Computed values

Q: What does HSEsol give for the (001) surface of VAlF5 in Immm (3.8 Å film)?
A: The total magnetic moment per atom is 0.4 μB/atom.

Task: estimate the SCAN+rVV10 result for Zr substituting for Ti in TiPdTe4 in P-3m1 (1 in 4).
Answer: ΔE_sub -0.6 eV